PBE gives hexagonal Al1 Ga1 In2 S6 (P-6m2) (remark: without LO-TO splitting) a highest zone-center phonon frequency of 418 cm⁻¹. PBE gives CsCl-type RuTi an elastic constant C44 of 86.81 GPa, a Poisson's ratio (Hill average) of 0.284, a longitudinal speed of sound in a polycrystal of 6.516 km/s, a transverse speed of sound in a polycrystal of 3.577 km/s and an elastic Debye temperature of 485.4 K.